Simulation summary

| Compound | Symmetry | System | lab value | Theory | Remark | Result |
|---|---|---|---|---|---|---|
| Ni2B | I4/mcm | Cu substituting for Ni, 1 in 16 | - | DFT-LDA | doubtful: it includes the strain energy of another functional's geometry | ΔE_sub 0.64 eV |
| HfZr2Ti2N5 | Cm | neutral antisite Ti on the Zr sublattice (site 2 of 2), 30-atom simulation cell | - | r2SCAN meta-GGA | - | density of states within about 0.4 eV of the Fermi energy 0.380 states/eV per atom |
| WSSe | P-3m1 | 2D sheet, 3 layers thick | - | PBE+D3(BJ) | - | cleavage energy 0.60 J/m² |
| FeB-type HfSi | Pnma | (001) surface, 10.4 Å film | - | r2SCAN meta-GGA | doubtful: it includes the strain energy of another functional's geometry | surface formation energy 2.50 J/m² |
| α-SnO | P4/nmm | sheet, 2 layers | SnO (P4/nmm): ionisation energy 4.65 eV (film, p-type, measured in air, photoelectron spectroscopy in air) | rev-vdW-DF2 | - | E_vac − E_VBM 4.77 eV |
| Zn5SSe3Te | Imm2 | (010) surface, 6.0 Å thick film | - | SevenNet-l3i5 (machine-learned potential) | - | surface formation energy 0.34 J/m² |
| Bi3Sb2AsSe3Te6 | - | 2D sheet | - | r2SCAN meta-GGA | doubtful | E_vac − E_VBM 5.69 eV |
| CsKSiF6 | F-43m | - | - | SevenNet-l3i5 (machine-learned potential) | - | formation energy -3.18 eV/atom |
| Sb2Te3 | - | As substituting for Te (6-fold site) in a sheet, under -2% of biaxial strain in its plane, 8.33% As | - | DFT (PBE) | - | thickness between the outermost atoms 7.454 Å; mean distance between the dopant and its 6 nearest neighbours 3.019 Å; relative change in area per atom 0.000 % |
| Pb3CdTe4 | C2/m | - | - | PET-OMat-S (machine-learned potential) | - | bulk modulus B0 39 GPa |
| GaAlP2 | Pmn21 | (100) surface, 5.8 Å thick film | - | MACE-MPA-0+D3(BJ) (machine-learned potential) | - | surface formation energy 0.97 J/m² |
| GeSi7 | C2/m | - | - | GFN1-xTB (tight binding) | - | atomic volume 22.3 Å3/atom |
| ScAlO3 | R3c | (11-20) surface, 5.1 Å thick film | - | r2SCAN+D3(BJ) | - | electron affinity 2.55 eV |
| CrAsSe4 | P2/m | sheet, 1 layer | - | DFT-LDA | doubtful: it includes the strain energy of another functional's geometry | formation energy -0.15 eV/atom |
| Mn5O8 | C2/m | neutral Mn vacancy defect (site 1 of 3), 26-atom simulation cell | - | r2SCAN meta-GGA | doubtful: this method may have relaxed the cell to another structure than the given one | calculated largest energy gap near the Fermi level 0.477 eV; calculated HOMO-LUMO gap 0.477 eV |
| zincblende SiGe | F-43m | - | Si0.5Ge0.5 (alloy, amorphous): optical gap 1.45 eV (film, hydrogenated a-Si,Ge:H, about 50 at.% Ge, glow discharge, Tauc plot) | r2SCAN meta-GGA | - | calculated largest energy gap near the Fermi level 0.767 eV; calculated HOMO-LUMO gap 0.767 eV |